Simulation summary

Crystal & Space group & System & Theory & Remark & Result \\
\hline
Co2Ni & - & (001) film, about 10 Å thick ({100} on the underlying cubic axes), with Ru for the outermost Co & DFT-PBEsol & - & mean nearest-neighbor separation 2.434 angstrom; out-of-plane distance between the outermost atoms 8.910 angstrom; nearest-neighbor distance between a substituted site and the rest of the film 2.463 angstrom \\
Hf$_{3}$ZrTiSe$_{10}$ & - & two-dimensional crystal & HISS & - & calculated largest eigenvalue gap in the neighborhood of the Fermi level 1.325 eV; calculated energy gap between occupied and unoccupied states 1.325 eV \\
CaZn$_{2}$Al$_{2}$ & P4/nmm, tetragonal & - & PET-OMat-S (machine-learned potential) & - & bulk modulus B 57 GPa \\
zinc-blende ZnS & F-43m, cubic & Pt replacing Zn (Pt$_{\mathrm{Zn}}$), substituted fraction x = 1/16 & r²SCAN+D3(BJ)-ATM & - & total spin magnetic moment of the cell 2 Bohr magnetons; maximum atom-resolved spin moment 0.846 Bohr magnetons \\
Sn2GeSiO8 & Imm2 & (010) surface, 9.7 Å film & MS-PBEl & - & electron affinity (EA) 5.67 eV \\
Rh$_{2}$Cu$_{5}$ & P-1, triclinic & neutral interstitial H (H$_{\mathrm{i}}$), calculated in a cell of 28 atoms & optPBE-vdW & - & DOS near E$_{F}$ (about ±0.4 eV) 0.886 states/eV per atom \\
Ca$_{2}$RuCuO$_{6}$ & R3, rhombohedral & - & DFT-r2SCAN & doubtful & mean atomic volume 11.3 Å3/atom \\
CaCo2Sn2 & I4/mmm & (101) surface, 11.7 Å film & DFT-PBEsol & - & work function φ 4.11 eV \\
ScPt7 & Fm-3m & Ni substituting for Pt (next to 10 Pt and 2 Sc), 1 in 28 & r²SCAN+rVV10 & - & DOS near E$_{F}$ (about ±0.4 eV) 0.912 states/eV per atom \\
MgCd$_{2}$SSe$_{2}$ & P3m1, trigonal & Te replacing Se (Te$_{\mathrm{Se}}$) (next to 3 Cd and 3 Mg), substituted fraction x = 1/18 & DFT-r2SCAN & - & cell parameter a 3.928 angstrom; unit cell dimension c 9.638 angstrom; mean dopant–neighbour distance over the 6 closest atoms 2.906 angstrom; relative change in volume per atom 0.982 % \\
Ca$_{3}$SeC$_{3}$ (11-20) & P-6m2, hexagonal & 10.1 Å thick & WC & - & ionization potential (IP) 3.26 eV \\
Ba$_{2}$SrFeO$_{6}$ & I4/m, tetragonal & - & vdW-DF-cx+SOC & - & calculated VBM–CBM gap 0.00 eV \\
PbSnSSe & Pm, monoclinic & - & DFT-r2SCAN & - & calculated VBM–CBM gap 0.90 eV \\
ScZr3Rh12 & P4/mmm & - & DFT-r2SCAN & - & DOS near E$_{F}$ (about ±0.4 eV) 0.848 states/eV per atom \\
Li$_{2}$BrI (110) & I-42d, tetragonal & 8.6 Å thick & DFT (LDA) & - & electron affinity (EA) 2.52 eV \\
Ca$_{2}$MgGa$_{3}$Al$_{4}$ & P-4m2, tetragonal & neutral Al antisite on the Ca site (Al$_{\mathrm{Ca}}$), calculated in a cell of 30 atoms & r²SCAN-L & - & DOS near E$_{F}$ (about ±0.4 eV) 0.294 states/eV per atom \\
RbAg$_{3}$Se$_{2}$ (110) & C2/m, monoclinic & 8.3 Å thick & SCAN+rVV10 & doubtful: it includes the strain energy of another functional's geometry & surface formation energy 0.40 J m-2 \\
Ga3PSb2 & P3m1 & (11-20) surface, 6.3 Å film & DFT-PBEsol & - & ionization potential (IP) 4.87 eV \\
Ca$_{2}$Pt$_{2}$Ge & Fdd2, orthorhombic & - & DFT-r2SCAN & - & cell parameter a 9.796 angstrom; lattice constant b 15.70 angstrom; unit cell dimension c 5.557 angstrom \\
MgY$_{4}$Ga$_{3}$ & P4/mmm, tetragonal & Ag replacing Mg (Ag$_{\mathrm{Mg}}$), substituted fraction x = 1/4 & PET-OMAD-S (machine-learned potential) & - & substitutional energy -0.51 eV \\
GaMoO$_{4}$F (100) & P4/nmm, tetragonal & 13.6 Å thick & DFT-r2SCAN & - & ionization potential (IP) 8.41 eV \\
Y$_{2}$SnC & R-3m, rhombohedral & neutral vacant Sn site (Va$_{\mathrm{Sn}}$), calculated in a cell of 28 atoms & DFT-PBEsol & - & DOS near E$_{F}$ (about ±0.4 eV) 0.396 states/eV per atom \\
Sr$_{2}$ScBiO$_{6}$ & P2$_{1}$/c, monoclinic & - & HISS+SOC & - & calculated E$_{g}$ (direct) 4.824 eV; harmonic mean of the directional hole effective masses 1.123 m_e \\
Rb$_{2}$AgBr$_{3}$ & Pnma, orthorhombic & Pb replacing Ag (Pb$_{\mathrm{Ag}}$), substituted fraction x = 1/8 & DFT-r2SCAN & - & substitutional energy 1.01 eV \\